| Formula | Symmetry | Method | 450 nm reflectance [%] | 550 nm reflectance [%] | 633 nm reflectance [%] | 650 nm reflectance [%] |
|---|---|---|---|---|---|---|
| In3PtPd12 | P4/mmm | DFT (r2SCAN) | 61 | 61 | 62 | 64 |